MoAg₂ in R-3m | EAM (force field) | V/N 17.4 Å³/atom